First-principles data

r²SCAN predicts that Sr₄PdZn (space group C2/c) has an EFG Vzz (Pd) of 3.74 ×10²¹ V/m², an EFG asymmetry parameter η at the Pd site of 0.24, a magnitude of the Pd quadrupole coupling constant of 59.7 MHz, a maximum palladium nuclear quadrupole resonance (NQR) frequency of 17.7 MHz, an EFG Vzz (Zn) of 1.34 ×10²¹ V/m² and an EFG asymmetry parameter η at the Zn site of 0.02.

r2SCAN+rVV10 predicts that CaBi₅ (space group Cmmm) has an EFG Vzz (Ca) of 0.87 ×10²¹ V/m², an EFG asymmetry parameter η at the Ca site of 0.86, a magnitude of the Ca quadrupole coupling constant of 0.856 MHz and a maximum calcium nuclear quadrupole resonance (NQR) frequency of 0.169 MHz.

r²SCAN predicts that Zr₂Co₃Ge (space group P6₃/mmc) has an EFG Vzz (Zr) of 2.69 ×10²¹ V/m², an EFG asymmetry parameter η at the Zr site of 0.08, a magnitude of the Zr quadrupole coupling constant of 11.4 MHz, a maximum zirconium nuclear quadrupole resonance (NQR) frequency of 3.43 MHz, an EFG Vzz (Co) of 1.81 ×10²¹ V/m² and an EFG asymmetry parameter η at the Co site of 0.48.

r2SCAN+rVV10 predicts that PuS₂Cl₂ (space group C2/m) has an EFG Vzz (Cl) of -4.05 ×10²¹ V/m², an EFG asymmetry parameter η at the Cl site of 0.97, a magnitude of the Cl quadrupole coupling constant of 8.00 MHz and a maximum chlorine nuclear quadrupole resonance (NQR) frequency of 4.58 MHz.

r²SCAN predicts that Ti₈ON₄ (space group P-4m2) has an EFG Vzz (O) of 0.86 ×10²¹ V/m², an EFG asymmetry parameter η at the O site of 0.00, a magnitude of the O quadrupole coupling constant of 0.532 MHz and a maximum oxygen nuclear quadrupole resonance (NQR) frequency of 0.160 MHz.

r²SCAN gives Y₅Co₅Ga (space group Cmcm) an EFG Vzz (Ga) of 6.34 ×10²¹ V/m², an EFG asymmetry parameter η at the Ga site of 0.86, a magnitude of the Ga quadrupole coupling constant of 26.2 MHz and a maximum gallium nuclear quadrupole resonance (NQR) frequency of 14.6 MHz.

r²SCAN gives CrV₃S₆ (space group P-1) an EFG Vzz (Cr) of 1.65 ×10²¹ V/m², an EFG asymmetry parameter η at the Cr site of 0.99, a magnitude of the Cr quadrupole coupling constant of 5.97 MHz and a maximum chromium nuclear quadrupole resonance (NQR) frequency of 3.43 MHz.

r²SCAN predicts that ThCrB₄ (space group Pbam) has an EFG Vzz (Th) of 13.0 ×10²¹ V/m², an EFG asymmetry parameter η at the Th site of 0.57, a magnitude of the Th quadrupole coupling constant of 977 MHz, a maximum thorium nuclear quadrupole resonance (NQR) frequency of 277 MHz, an EFG Vzz (Cr) of 4.62 ×10²¹ V/m² and an EFG asymmetry parameter η at the Cr site of 0.24.

r²SCAN gives BaFeAsO (space group P4/nmm) an EFG Vzz (Ba) of 4.46 ×10²¹ V/m², an EFG asymmetry parameter η at the Ba site of 0.02, a magnitude of the Ba quadrupole coupling constant of 25.4 MHz, a maximum barium nuclear quadrupole resonance (NQR) frequency of 12.7 MHz, an EFG Vzz (Fe) of 3.33 ×10²¹ V/m² and an EFG asymmetry parameter η at the Fe site of 0.00.

r2SCAN+U predicts that AcCrTeO₆ (space group P312) has an EFG Vzz (Te) of 2.49 ×10²¹ V/m², an EFG asymmetry parameter η at the Te site of 0.05, an EFG Vzz (O) of 9.57 ×10²¹ V/m², an EFG asymmetry parameter η at the O site of 0.51, a magnitude of the O quadrupole coupling constant of 5.93 MHz and a maximum oxygen nuclear quadrupole resonance (NQR) frequency of 1.70 MHz.

r2SCAN+U predicts that Mn₅Ti(PO₄)₆ (space group P1) has an EFG Vzz (Ti) of 0.55 ×10²¹ V/m², an EFG asymmetry parameter η at the Ti site of 0.60, a magnitude of the Ti quadrupole coupling constant of 3.31 MHz and a maximum titanium nuclear quadrupole resonance (NQR) frequency of 0.682 MHz.

r²SCAN gives BaAg₂In₆ (space group P4/mmm) an EFG Vzz (Ba) of 2.51 ×10²¹ V/m², an EFG asymmetry parameter η at the Ba site of 0.00, a magnitude of the Ba quadrupole coupling constant of 14.3 MHz, a maximum barium nuclear quadrupole resonance (NQR) frequency of 7.17 MHz, an EFG Vzz (Ag) of -1.91 ×10²¹ V/m² and an EFG asymmetry parameter η at the Ag site of 0.00.

r²SCAN gives ZrPt₅Au₂ (space group Fmmm) an EFG Vzz (Zr) of -3.63 ×10²¹ V/m², an EFG asymmetry parameter η at the Zr site of 0.86, a magnitude of the Zr quadrupole coupling constant of 15.4 MHz and a maximum zirconium nuclear quadrupole resonance (NQR) frequency of 4.18 MHz.

r²SCAN predicts that Y₃CoIn₃Sn₂ (space group P-62m) has an EFG Vzz (Y) of 0.91 ×10²¹ V/m², an EFG asymmetry parameter η at the Y site of 0.22, an EFG Vzz (Co) of 6.24 ×10²¹ V/m², an EFG asymmetry parameter η at the Co site of 0.00, a magnitude of the Co quadrupole coupling constant of 63.4 MHz and a maximum cobalt nuclear quadrupole resonance (NQR) frequency of 13.6 MHz.

r²SCAN predicts that NbCrSi₄ (space group C2/m) has an EFG Vzz (Nb) of 6.19 ×10²¹ V/m², an EFG asymmetry parameter η at the Nb site of 0.58, a magnitude of the Nb quadrupole coupling constant of 47.9 MHz, a maximum niobium nuclear quadrupole resonance (NQR) frequency of 7.75 MHz, an EFG Vzz (Cr) of 2.29 ×10²¹ V/m² and an EFG asymmetry parameter η at the Cr site of 0.64.

r2SCAN+rVV10 predicts that YBiTe (space group I4/mmm) has an EFG Vzz (Y) of -0.53 ×10²¹ V/m², an EFG asymmetry parameter η at the Y site of 0.00, an EFG Vzz (Bi) of -87.6 ×10²¹ V/m², an EFG asymmetry parameter η at the Bi site of 0.24, a magnitude of the Bi quadrupole coupling constant of 894 MHz and a maximum bismuth nuclear quadrupole resonance (NQR) frequency of 148 MHz.

r2SCAN+rVV10 gives HfP₂S₈ (space group P-4n2) an EFG Vzz (Hf) of -9.92 ×10²¹ V/m², an EFG asymmetry parameter η at the Hf site of 0.15, a magnitude of the Hf quadrupole coupling constant of 808 MHz, a maximum hafnium nuclear quadrupole resonance (NQR) frequency of 173 MHz, an EFG Vzz (P) of -3.97 ×10²¹ V/m² and an EFG asymmetry parameter η at the P site of 0.62.

r²SCAN predicts that TiFeAl (space group Cmcm) has an EFG Vzz (Al) of -1.77 ×10²¹ V/m², an EFG asymmetry parameter η at the Al site of 0.31, a magnitude of the Al quadrupole coupling constant of 6.28 MHz and a maximum aluminum nuclear quadrupole resonance (NQR) frequency of 1.85 MHz.

r²SCAN predicts that MgNi₃As₂ (space group C2/m) has an EFG Vzz (Mg) of 0.86 ×10²¹ V/m², an EFG asymmetry parameter η at the Mg site of 0.71, a magnitude of the Mg quadrupole coupling constant of 4.12 MHz and a maximum magnesium nuclear quadrupole resonance (NQR) frequency of 1.14 MHz.

r²SCAN predicts that YBe₁₃ (space group Fm-3c) has an EFG Vzz (Y) of 0.00 ×10²¹ V/m².

r2SCAN+U+rVV10 gives Fe2(C2O4)(HPO4)2·4H2O (space group P21/c) an EFG Vzz (Fe) of -2.49 ×10²¹ V/m², an EFG asymmetry parameter η at the Fe site of 0.66, an EFG Vzz (C) of 3.73 ×10²¹ V/m², an EFG asymmetry parameter η at the C site of 0.30, an EFG Vzz (P) of 2.14 ×10²¹ V/m² and an EFG asymmetry parameter η at the P site of 0.43.

r2SCAN+U predicts that Rb₂NiRh₃F₁₂ (space group R-3m) has an EFG Vzz (Rb) of 0.07 ×10²¹ V/m², an EFG asymmetry parameter η at the Rb site of 0.00, a magnitude of the Rb quadrupole coupling constant of 0.211 MHz, a maximum rubidium nuclear quadrupole resonance (NQR) frequency of 0.105 MHz, an EFG Vzz (Ni) of 0.70 ×10²¹ V/m² and an EFG asymmetry parameter η at the Ni site of 0.00.

r2SCAN+rVV10 predicts that Cs₂Hg₃I₈·H₂O (space group Cm) has an EFG Vzz (Cs) of -4.57 ×10²¹ V/m², an EFG asymmetry parameter η at the Cs site of 0.57, a magnitude of the Cs quadrupole coupling constant of 0.379 MHz, a maximum cesium nuclear quadrupole resonance (NQR) frequency of 0.079 MHz, an EFG Vzz (O) of -15.2 ×10²¹ V/m² and an EFG asymmetry parameter η at the O site of 0.80.

r²SCAN gives La2Pd3PtSb4 (space group P-4m2) an EFG Vzz (La) of -0.36 ×10²¹ V/m², an EFG asymmetry parameter η at the La site of 0.88, a magnitude of the La quadrupole coupling constant of 1.81 MHz and a maximum lanthanum nuclear quadrupole resonance (NQR) frequency of 0.357 MHz.

r²SCAN gives LaYAl (space group I4mm) an EFG Vzz (Al) of -1.99 ×10²¹ V/m², an EFG asymmetry parameter η at the Al site of 0.00, a magnitude of the Al quadrupole coupling constant of 7.06 MHz and a maximum aluminum nuclear quadrupole resonance (NQR) frequency of 2.12 MHz.

r2SCAN+U predicts that AlTaVO₆ (space group P4₂nm) has an EFG Vzz (Al) of 0.46 ×10²¹ V/m², an EFG asymmetry parameter η at the Al site of 0.29, a magnitude of the Al quadrupole coupling constant of 1.62 MHz, a maximum aluminum nuclear quadrupole resonance (NQR) frequency of 0.479 MHz, an EFG Vzz (Ta) of 15.5 ×10²¹ V/m² and an EFG asymmetry parameter η at the Ta site of 0.14.

r²SCAN gives TaSb₂ (space group I4/mcm) an EFG Vzz (Ta) of -18.0 ×10²¹ V/m², an EFG asymmetry parameter η at the Ta site of 0.00, a magnitude of the Ta quadrupole coupling constant of 1384 MHz, a maximum tantalum nuclear quadrupole resonance (NQR) frequency of 296 MHz, an EFG Vzz (Sb) of 11.3 ×10²¹ V/m² and an EFG asymmetry parameter η at the Sb site of 0.90.

r²SCAN predicts that Ca₂Ir₃Al₉ (space group C2/c) has an EFG Vzz (Ca) of -0.69 ×10²¹ V/m², an EFG asymmetry parameter η at the Ca site of 0.40, a magnitude of the Ca quadrupole coupling constant of 0.682 MHz and a maximum calcium nuclear quadrupole resonance (NQR) frequency of 0.144 MHz.

r2SCAN+rVV10 gives VTe₂ (space group C2/m) an EFG Vzz (V) of 3.13 ×10²¹ V/m², an EFG asymmetry parameter η at the V site of 0.78, a magnitude of the V quadrupole coupling constant of 3.94 MHz, a maximum vanadium nuclear quadrupole resonance (NQR) frequency of 0.789 MHz, an EFG Vzz (Te) of -13.3 ×10²¹ V/m² and an EFG asymmetry parameter η at the Te site of 0.30.

r²SCAN gives Ba3ZnIn2 (space group Cmmm) an EFG Vzz (Zn) of 1.83 ×10²¹ V/m², an EFG asymmetry parameter η at the Zn site of 0.24, a magnitude of the Zn quadrupole coupling constant of 5.41 MHz, a maximum zinc nuclear quadrupole resonance (NQR) frequency of 1.61 MHz, an EFG Vzz (In) of -1.38 ×10²¹ V/m² and an EFG asymmetry parameter η at the In site of 0.94.

r2SCAN+rVV10 gives NaTl₃Th₂Te₆ (space group C2/m) an EFG Vzz (Na) of -0.15 ×10²¹ V/m², an EFG asymmetry parameter η at the Na site of 0.59, a magnitude of the Na quadrupole coupling constant of 0.377 MHz, a maximum sodium nuclear quadrupole resonance (NQR) frequency of 0.199 MHz, an EFG Vzz (Th) of -1.47 ×10²¹ V/m² and an EFG asymmetry parameter η at the Th site of 0.30.

r²SCAN predicts that La12Si6Bi (space group Im-3) has an EFG Vzz (Bi) of 0.00 ×10²¹ V/m².